Computed values

Within MS1, V(Si)× in CaAu6Si2 in No. 123 (36-atom supercell, referenced to the pure elements) (remark: doubtful: it includes the strain energy of another functional's geometry) is found to have a defect formation energy of 1.35 eV. A neutral Au vacancy (site 1 of 3) in Sr2Au4Ge3As in P-4m2 (30-atom cell, from the pure elements) was studied in SevenNet-l3i5 (machine-learned potential), where its defect formation energy equals 0.84 eV. Al(Au)× (12-fold site) in Au4Ag3Al in No. 123 (32-atom supercell, referenced to the pure elements) was studied in MS1 (remark: doubtful: it includes the strain energy of another functional's geometry), where its defect formation energy equals -0.54 eV. V(Si)× (next to 1 Ge and 3 Sn) in ordered Sn0.2Ge0.2Si0.6 in No. 12 (30-atom supercell, referenced to the pure elements) was studied in r2SCAN (remark: doubtful: it includes the strain energy of another functional's geometry), where its defect formation energy equals 1.34 eV. A neutral Nb-on-Ta antisite (site 1 of 2) in Ta2NbVO10 in Amm2 (28-atom cell, from the pure elements) was studied in HSE06 (remark: doubtful), where its defect formation energy equals 0.58 eV. Within PBEsol, V(Cu)× (8-fold site) in MgCu5 in No. 191 (Cu-rich limit, 36-atom supercell) is found to have a defect formation energy of 1.03 eV. Within r2SCAN, V(Cl)× (site 2 of 3) in TlZnCl3 in No. 9 (30-atom supercell, referenced to the pure elements) is found to have a defect formation energy of 3.60 eV. Within r²SCAN+D3(BJ), O(i)× in Sc5As4Se in No. 71 (30-atom supercell, referenced to the pure elements) is found to have a defect formation energy of -2.11 eV.